DFT results

Compound & Space group & Theory & Result \\
\hline
tetragonal Be$_{2}$RaAs$_{2}$ & #139 & r²SCAN & shortest Be–As bond length 2.35 angstrom; shortest Ra–As bond length 3.46 angstrom \\
tetragonal SnTi$_{2}$Hf & #123 & r²SCAN & shortest Hf–Ti bond length 2.96 angstrom; shortest Ti–Sn bond length 2.96 angstrom \\
tetragonal In$_{8}$MgLa$_{2}$ & #123 & r²SCAN & shortest Mg–In bond length 2.92 angstrom; In–In nearest-neighbor distance 3.20 angstrom; shortest La–In bond length 3.33 angstrom \\
tetragonal IrZr$_{4}$ & #87 & r²SCAN & shortest Zr–Ir bond length 2.84 angstrom \\
rhombohedral ordered PbSe$_{0.25}$S$_{0.75}$ & #166 & r²SCAN+rVV10 & shortest Pb–S bond length 2.98 angstrom; shortest Pb–Se bond length 3.05 angstrom \\
rhombohedral PtY$_{3}$Rb$_{3}$O$_{8}$ & #166 & r²SCAN & shortest Pt–O bond length 2.10 angstrom; shortest Y–O bond length 2.25 angstrom; shortest Rb–O bond length 2.88 angstrom \\
Eu2Ir2GeC & Immm & r²SCAN & shortest Ir–C bond length 1.87 angstrom; shortest Ir–Ge bond length 2.49 angstrom; shortest Eu–C bond length 2.71 angstrom \\
monoclinic C$_{6}$H$_{16}$N$_{6}$O$_{6}$ & #14 & r²SCAN+rVV10 & shortest H–O bond length 0.98 angstrom; shortest H–N bond length 1.01 angstrom; shortest C–O bond length 1.25 angstrom; shortest C–N bond length 1.32 angstrom \\
monoclinic In$_{4}$Ag$_{2}$Y$_{3}$ & #12 & r²SCAN & shortest Ag–In bond length 2.76 angstrom; shortest Y–In bond length 3.20 angstrom; shortest Y–Ag bond length 3.22 angstrom \\
monoclinic Ag$_{3}$MgCa$_{3}$ & #12 & r²SCAN & shortest Mg–Ag bond length 2.72 angstrom; Ag–Ag nearest-neighbor distance 2.75 angstrom; shortest Ca–Ag bond length 3.14 angstrom \\
rhombohedral ZrLi$_{8}$O$_{6}$ & #148 & r²SCAN & shortest Li–O bond length 1.88 angstrom; shortest Zr–O bond length 2.12 angstrom \\
CH3N2ORb & Pbca & r²SCAN+rVV10 & shortest N–H bond length 1.02 angstrom; shortest C–O bond length 1.29 angstrom; shortest Rb–O bond length 2.88 angstrom \\
tetragonal PbCaBa$_{2}$F$_{8}$ & #139 & r²SCAN & shortest Ca–F bond length 2.43 angstrom; shortest Pb–F bond length 2.58 angstrom; shortest Ba–F bond length 2.64 angstrom \\
orthorhombic GaCrV$_{6}$ & #38 & r²SCAN & V–V nearest-neighbor distance 2.49 angstrom; shortest V–Cr bond length 2.54 angstrom; shortest V–Ga bond length 2.60 angstrom \\
monoclinic V$_{3}$BiBa$_{2}$O$_{11}$ & #14 & r²SCAN & shortest V–O bond length 1.66 angstrom; shortest Bi–O bond length 2.20 angstrom; shortest Ba–O bond length 2.68 angstrom \\
orthorhombic Zn$_{8}$Ni$_{3}$Y$_{3}$ & #71 & r²SCAN & shortest Ni–Zn bond length 2.42 angstrom; shortest Y–Ni bond length 2.89 angstrom; shortest Y–Zn bond length 2.93 angstrom \\
tetragonal InAu$_{4}$Sr$_{2}$Si$_{3}$ & #115 & r²SCAN & shortest Au–Si bond length 2.45 angstrom; shortest Au–In bond length 2.73 angstrom; shortest Sr–Au bond length 3.35 angstrom \\
La3CuAl3Ge2 & P-62m & r²SCAN & shortest Cu–Al bond length 2.72 angstrom; shortest Al–Ge bond length 2.95 angstrom; shortest La–Cu bond length 2.96 angstrom \\
tetragonal FeTlCs$_{2}$O$_{4}$ & #82 & r²SCAN+U & shortest Fe–O bond length 1.88 angstrom; shortest Tl–O bond length 2.16 angstrom; shortest Cs–O bond length 3.00 angstrom \\
tetragonal Al$_{2}$Zn$_{2}$Sr & #123 & r²SCAN & Zn–Zn nearest-neighbor distance 2.58 angstrom; shortest Zn–Al bond length 2.64 angstrom; shortest Sr–Zn bond length 3.24 angstrom \\
triclinic C$_{18}$H$_{10}$BrFNNiS$_{10}$ & #1 & r²SCAN+rVV10 & shortest Ni–S bond length 2.14 angstrom \\
CaMg2Ga6 & Immm & r²SCAN & Ga–Ga nearest-neighbor distance 2.52 angstrom; shortest Mg–Ga bond length 2.68 angstrom; shortest Ca–Ga bond length 3.11 angstrom \\
LiUPuSe4 & Imma & r²SCAN+rVV10 & shortest Li–Se bond length 2.64 angstrom; shortest U–Se bond length 2.83 angstrom; shortest Pu–Se bond length 2.90 angstrom \\
triclinic C$_{9}$H$_{11}$Cu$_{2}$N$_{15}$ & #2 & r²SCAN+rVV10 & shortest N–H bond length 1.02 angstrom; shortest C–H bond length 1.07 angstrom; N–N nearest-neighbor distance 1.14 angstrom; shortest C–N bond length 1.33 angstrom; shortest Cu–N bond length 1.95 angstrom \\